Calculated properties

B3LYP-D4/C-PCM with no outer waters predicts that the aqueous [Ga(C₇H₆N₂)(OH)(H₂O)₄]²⁺ ion (octahedral, singlet, ligand bound by 1 ring N, protonated at ring N; ligand, in any protonation state: benzimidazole) has a Ga–N(ring) distance of 2.004 Å, a Ga–OH distance of 1.855 Å, a distance from Ga to the nearest coordinated water oxygen of 2.065 Å and a max. gallium–water bond length r(Ga–Ow) of 2.111 Å.

r2SCAN on r2SCAN+rVV10 geometries gives a surface Hf atom (bonded to 6 O; 2.1 Å below the adsorbate-free surface's top heavy atom) beside reacted Ta(NtBu)(NEt2)3 (turned into C16H40N4Ta (with H from the slab, on O)) on hydroxylated (1̄11) face of monoclinic-phase HfO₂ bearing 2.3 terminal and 2.3 bridging OH groups per square nanometer (coverage 0.57 per nm²) (remark: other products may be lower) a Hf Bader charge (ground state) of 2.60 e.